{"formula": "triclinic Bi2FePd3O8", "sg": "P-1", "xc": "r2SCAN+U", "nearest neighbours (Pd–O) [Å]": 1.97, "nearest neighbours (Fe–O) [Å]": 1.99, "nearest neighbours (Bi–O) [Å]": 2.26}
{"formula": "orthorhombic Mg7Ag2Zn2", "sg": "Imm2", "xc": "r2SCAN", "mean Bader charge (Mg) [e]": 1.40, "mean Bader charge (Ag) [e]": -2.43, "mean Bader charge (Zn) [e]": -2.46}